monoclinic ZrO2 in P21/c, interstitial Zr, charge +1, spin 1/2, about C1 symmetry, nucleus: Zr with 7 O at 2.13 to 2.29 Å and 1 Zr at 2.76 Å, 2.76 Å from the atom with the most spin by hybrid DFT (HSE06) (remark: not checked against measurements) -> quadrupolar coupling constant of ⁹¹Zr 26.1 MHz, η$_Q$ 0.85